First-principles data

When TiTa2MoAl8 (space group Imm2) is calculated with PET-OMAD-S (machine-learned potential), the polycrystalline shear modulus in the Voigt-Reuss-Hill approximation is 65.02 GPa and the VRH Young's modulus is 166.8 GPa.
When MnVO2F4 (space group P31) is calculated with PBE+U, the lattice parameter along the a axis is 5.223 Å and the lattice parameter c is 13.34 Å.
When rutile TiO2 (space group P4_2/mnm, tetragonal) (uniaxially strained by +2% along [001], zero transverse strain) is calculated with GW (G₀W₀@PBE), the theoretical minimum direct band gap is 3.077 eV. When unstrained TiO2 (rutile, P42/mnm) is measured, the smallest direct gap is 3.2 eV.
When trigonal Al4As3Bi (space group P3m1, trigonal) is calculated with SevenNet-l3i5+D3(BJ) (machine-learned potential), the incompressibility is 60 GPa.
When rhombohedral HfSi4CGe4 (space group R3m, rhombohedral) is calculated with CHGNet 0.3.0 (machine-learned potential) (remark: doubtful: it relaxed to a cell whose proportions differ from the given one's by over 8%), the average volume per atom is 18.5 Å³ per atom.
We ran PET-OMAD-S (machine-learned potential) on rhombohedral Hg6ZnSeTe6 (space group R3m, rhombohedral) ((0001) in-plane biaxial strain of -1%) and found that its average volume per atom is 32.4 Å³ per atom.
When monoclinic Li3V4FeO12 (space group C2, monoclinic) is calculated with PBE+U, the magnetic moment per atom is 0.15 μ_B/atom.
When zinc-blende GaN (space group F-43m) (at 1.5 GPa) is calculated with PBE, the static dielectric constant ε0 is 10.9. Experimentally, GaN (zincblende, F-43m) at ambient pressure has a static permittivity of 9.3.
When rock-salt ZrN ((001) in-plane biaxial strain of -3%) is calculated with RPBE (remark: without LO-TO splitting), the highest optical phonon frequency at Γ is 547 1/cm.
When In2GaAlN4 (space group Cm) (+1% biaxial strain in the (001) plane) is calculated with GFN1-xTB (tight binding), the elastic strain energy is 1.293 meV/atom and the average of the two in-plane principal stresses (tension taken as positive) is 1.276 GPa.
We ran PBEsol on monoclinic NbTi3O8 (space group C2/m, monoclinic) (under biaxial strain of +2.4% in the (100) plane, other dimensions fixed) (remark: doubtful: the average over energy may be far from the value at the Fermi level itself, and can even change the other way) and found that its DOS near EF (about ±0.4 eV) is 0.374 states/eV per atom.
We ran LDA on an atomically thin sheet of HfSTe (-1% equibiaxial in-plane strain) and found that its work function is 5.02 eV.
When monoclinic Mo2S3 (space group P2_1/m, monoclinic) ((100) in-plane biaxial strain of +1.2%) is calculated with GFN1-xTB (tight binding) (remark: doubtful: it relaxed to a cell whose proportions differ from the given one's by over 8%), the theoretical band gap Eg is 0.00 eV.
When tetragonal BaCdSb2 (space group I4/mmm, tetragonal) (under biaxial strain of -4.5% in the (001) plane, other dimensions fixed) is calculated with PET-OMAD-S (machine-learned potential), the elastic strain energy is 47.35 meV/atom and the average of the two in-plane principal stresses (tension taken as positive) is -6.169 GPa.
We ran PET-MAD-S 1.6+D3(BJ) (machine-learned potential) on tetragonal BaAuTeF (space group P4/nmm, tetragonal) and found that its E_form is -2.10 eV per atom.
When orthorhombic PbZrO3 (space group Amm2, orthorhombic) (-2% [010] uniaxial strain) is calculated with PBEsol, the direction-averaged hole mass mh (harmonic mean) is 0.587 m_0.
We ran rev-vdW-DF2 on cubic ordered Hf0.5Zr0.5 (space group Pm-3m, cubic) (under an applied pressure of 3 GPa) and found that its average volume per atom is 21.5 Å³ per atom.
We ran PBEsol on anti-CdCl2-type Cs2O (space group R-3m) (-3.6% biaxial strain in the (0001) plane, other dimensions held) and found that its electron effective mass m* is 0.35 m_0.
We ran r²SCAN on Ga5InN6 (space group P3m1) (-1% biaxial strain in the (0001) plane) and found that its direction-averaged hole mass mh (harmonic mean) is 0.606 m_0, its elastic strain energy is 3.077 meV/atom and its average of the two in-plane principal stresses (tension taken as positive) is -4.136 GPa.
When orthorhombic ordered PbSnSe0.5Te1.5 (space group Pmmm, orthorhombic) is calculated with PBEsol, the E_form is -0.36 eV per atom.
When orthorhombic ordered NaBiTe1.5Se0.5 (space group Imm2, orthorhombic) is calculated with PBEsol, the theoretical band gap Eg is 0.39 eV.
We ran MACE-MPA-0 (machine-learned potential) on monoclinic In5AlPSb5 (space group Cm, monoclinic) and found that its Debye temperature (elastic) is 196.9 K.
When LaPdFeGe2 (space group F222) (-0.8% biaxial strain in the (001) plane) is calculated with PBEsol, the DOS near EF (about ±0.4 eV) is 0.757 states/eV per atom, the largest on-site spin moment is 2.088 μB, the elastic strain energy is 1.250 meV/atom and the average of the two in-plane principal stresses (tension taken as positive) is -1.204 GPa.
We ran MACE-MPA-0 (machine-learned potential) on orthorhombic ordered SrZr0.5Ti0.5O3 (space group Amm2, orthorhombic) (starting from the Amm2 structure) (remark: without LO-TO splitting) and found that its highest optical phonon frequency at Γ is 770 1/cm.